Simulation summary

| compound | space group | case | method | remark | result |
|---|---|---|---|---|---|
| reaction CH3OH* + I* → CH3O* + HI* on Mo(321) precovered with 5.4 I per nm² | - | slab area 1.11 × 10⁻¹⁴ cm² per cell | harmonic transition-state theory on r²SCAN+rVV10//rev-vdW-DF2 | the same calculation in rev-vdW-DF2 missed its lab check on clean surfaces' barriers | log10 k_fwd (s⁻¹ per site, unit coverages) at 200 °C 7.9; log10 k_fwd (s⁻¹ per site, unit coverages) at 300 °C 8.8; log10 k_fwd (s⁻¹ per site, unit coverages) at 400 °C 9.4; log10 of the reverse rate coefficient in s⁻¹ per surface site at 300 °C, for unit coverages of the reacting species 9.5 |
| reaction Ru(CH2CHCH2)2(cod)* → Ru(cyclo[CCH2CH2CHCHCH2CH2CH])(CH2CHCH2)2* + H* on Ru(0001) precovered with 7.5 O per nm² | - | 1.59 nm² cell, cod: 1,5-cyclooctadiene | harmonic transition-state theory on r²SCAN+rVV10//rev-vdW-DF2 | the same calculation in rev-vdW-DF2 missed its lab check on clean surfaces' barriers; the barrier may be too high, as the path starts above the reactants' lowest state; may be too fast, as any rise to the separated fragments isn't counted | log10 kf(200 °C) in s⁻¹ -0.9; log10 kf(300 °C) in s⁻¹ 1.4; log10 kf(400 °C) in s⁻¹ 3.1 |
| rupture of the Hf-O bond in Hf(OH)3-OZr(OH)3, a doped or mixed HfO2 cluster model, by H3PO4 (aq) | - | 3 additional explicit waters, etchant concentration 1 mol/L, via initial coordination of the entering group to the metal | PBE0-D3(BJ)/SMD//B3LYP-D4 | this method missed its lab check; the change with temperature is unreliable; the metal has fewer neighbors than in many solids, so may react far more easily than its film; the metal may hold too few waters; ωB97M-V's barriers on metals are below measured ones; forms with a further bridge, which can be much lower, were left out | log10 of the pseudo-first-order Eyring rate constant per bond in s⁻¹ at 80 °C and 1 mol/L etchant 4.3; log10 of the pseudo-first-order Eyring rate constant per bond in s⁻¹ at 160 °C and 1 mol/L etchant 5.9 |
| alpha-Al2O3 | R-3c | Nb on Al's site, charge +1, spin 1/2, about C1 symmetry, nucleus: O with 3 Al at 1.84 to 2.01 Å and 1 Nb at 1.99 Å, 1.99 Å from the atom with the most spin | PBEsol on HSE06 geometries | - | ¹⁷O isotropic hyperfine coupling constant 0.81 MHz; anisotropic part b of the ¹⁷O hyperfine interaction (A∥ = a_iso + 2b) -7.66 MHz; quadrupolar coupling constant χ of oxygen-17 1.74 MHz; integrated spin magnetization in the atom's Voronoi volume 0.065 electrons |
| MgZnO2:Mo (space group Pmc2₁) with Mo substituting 6.25% of Mg, [Mo_Mg] = 1.3×10²¹ cm⁻³ | - | ordered alloy, periodic array of neutral dopants, at the undoped r2SCAN lattice, site symmetry 1, no spin-orbit coupling | r2SCAN meta-GGA | not checked against measurements; another form is close in energy, and other methods may prefer it | Mo contribution to the conduction band minimum 13 %; exchange splitting of the conduction band minimum (minority minus majority spin) 0.142 eV |
| ZrO2 in space group Pca2₁ (No. 29) | - | epitaxially strained to the (101) plane of the polar phase at -3% biaxial strain, in its own lowest-energy orientation | r²SCAN+rVV10 | not checked against measurements | film energy relative to the polar orthorhombic phase (Pca2_1) film 0.0 meV per formula unit |
| amorphous In-Zn oxide (In:Zn = 1:2) | - | O atom (bonded to 2 In and 2 Zn at 1.97 to 2.28 Å), defect-free, quenched sample 5 | r²SCAN with semicore states | such values missed their lab check; a learned potential made the glass | ¹⁷O C_Q -3.22 MHz |
| gas-phase ligand-exchange TS for WBr5 + SiH2Cl2 → WBr4Cl + SiH2BrCl | - | reaction path with spin multiplicity 2 | ωB97X-D3(BJ) | - | distance between the Si and Br atoms of the bond being made 2.54 Å; Mayer's bond order for the nascent silicon-bromine bond 0.62 |
| reaction Rh(EtCp)(cod)* → Rh(cod)* + (EtCp)* on Rh(211) | - | cod: 1,5-cyclooctadiene | harmonic transition-state theory on optB88-vdW//rev-vdW-DF2 | the same calculation in rev-vdW-DF2 missed its lab check on barriers; an adsorbate's ring lies on the surface, and has nearly left its metal; the barrier may be far too high, as the path may not begin at the reactant's lowest pose | log10 kf(200 °C) in s⁻¹ 8.6; log10 kf(300 °C) in s⁻¹ 9.4; log10 kf(400 °C) in s⁻¹ 10.0 |
| amorphous hydrogenated silicon carbide (a-SiC:H) containing 42 at.% hydrogen (Si40C44H60 model) | - | reaction Si-Si + HBr → Si-Br + H-Si of one molecule with one Si-Si bond, Si–Si scission at a site chosen as representative, 2.31 Å bond, target Si bound to 1 H, 2 C and 1 Si, leaving-group Si to 2 C and 2 Si at 103°, 113° and 114° to the cleaved bond | rev-vdW-DF2 on r²SCAN+rVV10 geometries | the same calculation in r2SCAN+rVV10 missed its lab check on reaction energies; the glass is a bond-switching model | energy of reaction from the separated gas molecule and glass, negative when energetically favored 0.92 eV |
| α-BeO | - | V_O–Li_Be complex, ground-state structure at each charge state q | r2SCAN meta-GGA | not checked against measurements | minimum principal component of the elastic dipole tensor, charge state -1, Fermi level at the valence band maximum (positive for expansion) -2.2 eV; intermediate principal double-force moment of the defect (elastic dipole, positive = expansive), charge -1, Fermi level at the top of the valence band 5.3 eV; largest principal value of the elastic dipole tensor in charge state -1 with the Fermi level at the VBM (positive for lattice expansion) 6.7 eV |
| reaction Pt(MeCp)(CH3)3* + O* → Pt(MeCp)(CH2)(CH3)2* + OH* on Pt(111) | - | - | harmonic transition-state theory on optB88-vdW//rev-vdW-DF2 | the same calculation in rev-vdW-DF2 missed its lab check on barriers; an adsorbate's ring lies on the surface, and has nearly left its metal | log10 of the reverse rate coefficient in s⁻¹ per surface site at 300 °C, for unit coverages of the reacting species -8.6 |
| amorphous silicon oxycarbide with 9% C and no H (modelled as Si42C10O64) | - | reaction Si-C + H2S → Si-SH + H-C of one molecule with one Si-C bond, lowest found in a search over such bonds | r²SCAN on r²SCAN+rVV10 geometries | the same calculation in r2SCAN+rVV10 missed its lab check on reaction energies; the glass is a bond-switching model | energy of reaction from the separated gas molecule and glass, negative when energetically favored -1.79 eV |
| bare surface of amorphous InGaZnO4 | - | band of the rock of CH3 bonded to two Zn (the higher in wavenumber of 2 such; one mode per cell) at the reacting site after the step AlMe2* → AlMe* + Me* (earlier: AlMe3 monomer dissociates at its bond to Me), computational cell 1.2 nm² in area | DFT (PBEsol) | not checked against measurements; one small patch, and a learned potential made the glass; the product may have lower forms | infrared band strength per cell for out-of-plane polarisation 0.1 km/mol |
| atomic argon (one atom) on freestanding 1L 1H-WSe2 with one vacancy in the top Se sublayer | - | - | r²SCAN+rVV10 | bonds of the sheet break open; new bonds form within the sheet | zero-point contribution to the permeation TS energy with respect to the isolated gas-phase species 0.034 eV |
| Pt in place of one N atom 4.8 Å below the N-terminated ε-TaN(10-11) surface | - | - | rev-vdW-DF2 | - | height of Pt relative to the top atomic plane of the clean surface -4.83 Å; off-center displacement of Pt 0.42 Å; d_min(Pt–Ta) 2.31 Å; d_min(Pt–N) 2.77 Å; Bader charge of the platinum atom -1.33 e; max. host atom displacement 0.64 Å |